Compound; Case; Functional; Remark; Result
the gas-phase protolysis SiBr3I + HI → SiBr2I2 + HBr; -; transition-state theory with Eckart tunneling on PW6B95-D3(BJ)//ωB97X-D3(BJ); the same calculation in ωB97M-V missed its lab check on rates; "log10 of the high-pressure-limit rate constant (cm³ molecule⁻¹ s⁻¹) at 100 °C -35.8; log10 of the high-pressure-limit rate constant (cm³ molecule⁻¹ s⁻¹) at 200 °C -31.0; log10 of the high-pressure-limit rate constant (cm³ molecule⁻¹ s⁻¹) at 300 °C -27.8; log10 of the high-pressure-limit rate constant (cm³ molecule⁻¹ s⁻¹) at 400 °C -25.5"
gas-phase protolysis Rh(EtCp)(chd) + HCl → Rh(chd)Cl + EtCpH; EtCpH: 1-ethylcyclopentadiene, chd: 1,3-cyclohexadiene; transition-state theory with Eckart tunneling on ωB97M-V//ωB97X-D3(BJ); this method missed its lab check on rates; "log10 of the high-pressure-limit rate constant (cm³ molecule⁻¹ s⁻¹) at 100 °C -26.2; log10 of the high-pressure-limit rate constant (cm³ molecule⁻¹ s⁻¹) at 200 °C -23.5; log10 of the high-pressure-limit rate constant (cm³ molecule⁻¹ s⁻¹) at 300 °C -21.8; log10 of the high-pressure-limit rate constant (cm³ molecule⁻¹ s⁻¹) at 400 °C -20.5"
gas-phase abstraction Hf(N(CH3)2)3Cp + CH3 → Hf(CH3NCH2)(N(CH3)2)2Cp + CH4; -; transition-state theory with Eckart tunneling on PW6B95-D3(BJ)//ωB97X-D3(BJ); not checked against measurements; "log10 of the high-pressure-limit rate constant (cm³ molecule⁻¹ s⁻¹) at 100 °C -15.7; log10 of the high-pressure-limit rate constant (cm³ molecule⁻¹ s⁻¹) at 200 °C -15.3; log10 of the high-pressure-limit rate constant (cm³ molecule⁻¹ s⁻¹) at 300 °C -15.0; log10 of the high-pressure-limit rate constant (cm³ molecule⁻¹ s⁻¹) at 400 °C -14.7"
exchange reaction Si(CH3)3(N(CH3)2) (g) + AlCl3 (g) → SiCl(CH3)2(N(CH3)2) (g) + Al(CH3)Cl2 (g); -; transition-state theory with Eckart tunneling on PW6B95-D3(BJ)//ωB97X-D3(BJ); "not checked against measurements; the pair may be trapped as a complex"; log10 of the high-pressure-limit rate constant (cm³ molecule⁻¹ s⁻¹) at 400 °C -19.5
gas-phase protolysis B(CH3)3 + CH3C(O)OH → B(CH3)2(OC(CH3)(O)) + CH4; -; transition-state theory with Eckart tunneling on r2SCAN-D4//ωB97X-D3(BJ); the same calculation in ωB97M-V missed its lab check on rates; "log10 of the high-pressure-limit rate constant (cm³ molecule⁻¹ s⁻¹) at 100 °C -17.7; log10 of the high-pressure-limit rate constant (cm³ molecule⁻¹ s⁻¹) at 200 °C -17.2; log10 of the high-pressure-limit rate constant (cm³ molecule⁻¹ s⁻¹) at 300 °C -16.9; log10 of the high-pressure-limit rate constant (cm³ molecule⁻¹ s⁻¹) at 400 °C -16.6"
gas-phase reaction Mo(MeCp)(CO)(NO) + Si(NH2)(OSiH3)3 → MoH(NHSi(OSiH3)3)(MeCp)(CO)(NO); "second reactant: a molecular model of an amino group on oxide; surface modeled: silicon oxynitride"; transition-state theory with Eckart tunneling on r2SCAN-D4//ωB97X-D3(BJ); "not checked against measurements; overstated, as the saddle lies below the reactants; the pair may be trapped as a complex"; "log10 of the high-pressure-limit rate constant (cm³ molecule⁻¹ s⁻¹) at 100 °C -13.0; log10 of the high-pressure-limit rate constant (cm³ molecule⁻¹ s⁻¹) at 200 °C -14.0; log10 of the high-pressure-limit rate constant (cm³ molecule⁻¹ s⁻¹) at 300 °C -14.7; log10 of the high-pressure-limit rate constant (cm³ molecule⁻¹ s⁻¹) at 400 °C -15.1"
protonolysis reaction RhCl3 + (CH3)2NNH2 → Rh(CH3N(CH3)NH)Cl2 + HCl in the gas phase; -; transition-state theory with Eckart tunneling on PW6B95-D3(BJ)//ωB97X-D3(BJ); "the same calculation in ωB97M-V missed its lab check on rates; in ωB97M-V at 300 °C it's limited by collisions, so only an upper bound; a ground state's spin is unsure; overstated, as the saddle lies below the reactants"; "log10 of the high-pressure-limit rate constant (cm³ molecule⁻¹ s⁻¹) at 100 °C -9.5; log10 of the high-pressure-limit rate constant (cm³ molecule⁻¹ s⁻¹) at 200 °C -9.4; log10 of the high-pressure-limit rate constant (cm³ molecule⁻¹ s⁻¹) at 300 °C -9.4; log10 of the high-pressure-limit rate constant (cm³ molecule⁻¹ s⁻¹) at 400 °C -9.4"
gas-phase abstraction Ir(acac)3 + OH → Ir(CH3C(O)CHC(CH2)O)(acac)2 + H2O; acac: acetylacetonate; transition-state theory with Eckart tunneling on PW6B95-D3(BJ)//ωB97X-D3(BJ); not checked against measurements; "log10 of the high-pressure-limit rate constant (cm³ molecule⁻¹ s⁻¹) at 100 °C -11.2; log10 of the high-pressure-limit rate constant (cm³ molecule⁻¹ s⁻¹) at 200 °C -11.6; log10 of the high-pressure-limit rate constant (cm³ molecule⁻¹ s⁻¹) at 300 °C -11.7; log10 of the high-pressure-limit rate constant (cm³ molecule⁻¹ s⁻¹) at 400 °C -11.9"